DFT results

| Formula | Space group | System | Method | Result |
|---|---|---|---|---|
| Ga₂SnO₄ | No. 40 | hydrogen in an interstitial position | derived from HSE06, and from the study of a defect (r2SCAN, against HSE06's band edges) | formation energy of H⁺ at hydrogen's donor level 1.58 eV |
| Hf₅Pt | No. 123 | - | r2SCAN+rVV10 | volume 20.6 Å³/atom |